Computed values

| Compound | Case | Method | Remark | Work of cleaving inside the MoSi2, leaving its interfacial layer attached [J/m²] |
|---|---|---|---|---|
| the coincidence interface of tetragonal MoSi2(110) with TiN(001) | matched at 6:12 surface cells, rotated by 1.7°, TiN strained by 2.7% and -3.8% | RPBE | not checked against measurements; an idealized interface; the partner is strained, as a thick film wouldn't be | 2.81 |